DFT results

crystal; case; method; Hirshfeld charge on the S atom [e]; Hirshfeld charge on each O atom [e]; Hirshfeld charge on each Cl atom [e]; Hirshfeld spin population on the S atom; Hirshfeld spin population on each O atom; Hirshfeld spin population on each Cl atom
gaseous SO2Cl2⁺; doublet, cation of: sulfuryl chloride; ωB97X-D3(BJ); 0.56; -0.04; 0.26; 0.01; 0.48; 0.02